crystal; symmetry; system; theory; remark; work function [eV]
HfCrSi (010); Pnma, #62; 6.8 Å film; r²SCAN; -; 4.05
PrCd2; -; (10-10) film, about 9 Å thick; GGA-PBEsol; -; 4.22
CaRu₄Sn₆ (001); I-42m, #121; 4.9 Å film; DFT-LDA; -; 4.51
TaRh₂ (101); I4₁/amd, #141; 7.6 Å film; optB86b-vdW; -; 4.55
TaPtS₂Se₂; Cm, #8; 2D slab, 2 layers; r²SCAN; doubtful; 4.81
BaPdGa; -; (110) slab, about 10 Å thick (on the ordered crystal's own axes); r²SCAN; -; 2.18
VMoRu; P4/nmm; (100) surface, 6.0 Å film; GGA-PBEsol; -; 4.01
CoPd₂Al₃ (101); P4/mmm, #123; 11.1 Å film; GGA-PBEsol; -; 4.32
Zr₂AlC (11-20); R-3m, #166; 9.9 Å film; HSEsol; -; 3.01
Ti₄Co₅Ag (101); P4/mmm, #123; 11.7 Å film; GGA-PBEsol; -; 3.86
Zr₂Ta₂MoC₅ (010); Imm2, #44; 9.0 Å film; GGA-PBEsol; -; 3.58
Ti2IrGe2; P4/mnc; (100) surface, 6.4 Å film; GGA-PBEsol; -; 3.89